| Crystal | Space group | experiment | Method | Calculated band gap [eV] |
|---|---|---|---|---|
| zinc-blende SiGe | F-43m | Si0.5Ge0.5 (alloy, amorphous): optical gap 1.43 eV (film, hydrogenated a-Si,Ge:H, about 50 at.% Ge, magnetron sputtered, Tauc plot) | GW (G0W0 from PBE) | 1.03 |